Calculated properties

HISS predicts that V_O near the HfO<sub>2</sub>/Si(001) interface (bottom Si(001)/a-HfO<sub>2</sub> interface #2, 5.2 Å into the a-HfO<sub>2</sub>, site bonded to 3 Hf) (remark: one site in one model; a metastable level in HSE06; the glass itself may hold the carrier; the same calculation in HSE06 missed its lab check) has a transition level above valence band of Si (+1/0) of 1.33 eV.
TASK gives a regular Si-Si bond with added H near the interface of nitrided SiO2 on Si(001) (1.2 Å on the silicon side of interface no. 1) (remark: one site in one model; the same calculation in HSE06 missed its lab check) a transition level above valence band of Si (+1/-1) of 0.61 eV.
TASK predicts that a Si vacancy near the Si<sub>4</sub>O<sub>5</sub>N<sub>2</sub>/Si(001) interface (5.0 Å into the Si from interface 2, at a site bonded to 4 Si) (remark: one site in one model; the defect moves or rebonds away from this site; a nearby site is lower; a lower state of another sort isn't counted; the same calculation in HSE06 missed its lab check) has a transition level above valence band of Si (0/-1) of 0.47 eV.
r2SCAN gives the hydrogen–oxygen-vacancy complex in the vicinity of the Si(001)–Al<sub>2</sub>O<sub>3</sub> interface (0.2 Å into the amorphous Al2O3 from interface 1, the upper (001) face of Si against Al2O3) (remark: one site in one model; a metastable level in HSE06; the same calculation in HSE06 missed its lab check) a transition level above valence band of Si (+1/0) of 0.73 eV.
HISS gives H_i near the interfaces of the Hf<sub>0.5</sub>Zr<sub>0.5</sub>O<sub>2</sub>/SiO<sub>2</sub>/Si(001) stack (1.0 Å into the Si from interface 1, the upper (001) face of Si against SiO<sub>2</sub>, bonded to 2 Si at charge +1, bonded to 1 Si at charge -1) (remark: one site in one model; a metastable level in HSE06; a lower state of another sort isn't counted; the same calculation in HSE06 missed its lab check) a transition level above valence band of Si (+1/0) of 1.34 eV.
HSE06 predicts that interstitial H in the Si<sub>3</sub>N<sub>4</sub>/Si(001) interface region (Δz = 0.5 Å into Si from interface 1, 1 N bonded in the +1 state, 2 Si in the -1 state) (remark: one site in one model; one charge is only metastable; the H stays a proton, with its electrons on the stack's own atoms; this method missed its lab check) has a transition level above valence band of Si (+1/0) of 1.67 eV, a transition level below conduction band of Si (+1/0) of -0.54 eV, a transition level above valence band of amorphous Si3N4 (+1/0) of 3.18 eV and a transition level below conduction band of amorphous Si3N4 (+1/0) of 1.26 eV.
r2SCAN predicts that V_O near the interfaces of a HfO<sub>2</sub>/SiO<sub>2</sub> bilayer on Si(001) (0.9 Å into amorphous SiO<sub>2</sub> from interface 4, the lower (001) face of Si against SiO<sub>2</sub>, site bonded to 2 Si) (remark: one site in one model; one charge is only metastable; not converged with the cell's size; the same calculation in HSE06 missed its lab check) has a transition level above valence band of Si (+2/0) of -0.55 eV.
r2SCAN predicts that V_N near the Si<sub>2</sub>N<sub>2</sub>O/Si(001) interface (d = 2.6 Å from interface 2 into a-Si<sub>2</sub>N<sub>2</sub>O, local coordination 3 × Si) (remark: one site in one model; one charge is only metastable; the defect moves or rebonds away from this site; a lower state of another sort isn't counted; the same calculation in HSE06 missed its lab check) has a transition level above valence band of Si (0/-1) of 1.15 eV.
HSE06 gives a Si dangling bond (backed by three Si) near the interface of Al2O3/SiO2 on Si(001) (0.7 Å into the Si from interface 4, the lower (001) face of Si against SiO2) (remark: one site in one model; one charge is only metastable; this method failed its lab check) a transition level above valence band of Si (+1/0) of -0.02 eV, a transition level below conduction band of Si (+1/0) of 1.14 eV, a transition level above valence band of amorphous Al2O3 (+1/0) of 3.15 eV, a transition level below conduction band of amorphous Al2O3 (+1/0) of 2.29 eV, a transition level above valence band of amorphous SiO2 (+1/0) of 3.64 eV and a transition level below conduction band of amorphous SiO2 (+1/0) of 3.84 eV.